Calculated properties

With r2SCAN, we obtain for Hf3Rh2Pd (No. 123) a states at the Fermi level of 0.78 per eV per atom.
Calculations on Ge14Si17P (Pm) with r2SCAN yield a states at the Fermi level of 0.10 per eV per atom.
With r2SCAN, we obtain for TiVB3 (No. 63) a states at the Fermi level of 0.15 per eV per atom.
Calculations on NiAsP (No. 31) with r2SCAN yield a states at the Fermi level of 0.31 per eV per atom.
With r2SCAN, we obtain for Y10Si17 (Imm2) a states at the Fermi level of 0.20 per eV per atom.
With r2SCAN+rVV10, we obtain for La6AsSe2S3 (No. 12) a states at the Fermi level of 0.49 per eV per atom.
With r2SCAN, we obtain for Mn2Pd3Au4 (No. 12) a states at the Fermi level of 0.28 per eV per atom.
Calculations on BaSr2Al4 (Immm) with r2SCAN yield a states at the Fermi level of 0.72 per eV per atom.
Calculations on Au3Cd (No. 221) with r2SCAN yield a states at the Fermi level of 0.29 per eV per atom.
Calculations on Co2Ni9Zn (No. 123) with r2SCAN yield a states at the Fermi level of 0.75 per eV per atom.
Calculations on Mn2MoAl (No. 225) with r2SCAN yield a states at the Fermi level of 0.41 per eV per atom.
Calculations on Cu3ZnFe4O12 (No. 204) with r2SCAN+U yield a states at the Fermi level of 0.083 per eV per atom.
Calculations on La2Rh4GeP3 (No. 115) with r2SCAN yield a states at the Fermi level of 0.59 per eV per atom.
With r2SCAN, we obtain for NbMnB (No. 189) a states at the Fermi level of 0.40 per eV per atom.
With r2SCAN, we obtain for La2Pt6Ge (No. 12) a states at the Fermi level of 0.39 per eV per atom.
With r2SCAN, we obtain for PdAu2Sn4 (R-3m) a states at the Fermi level of 0.43 per eV per atom.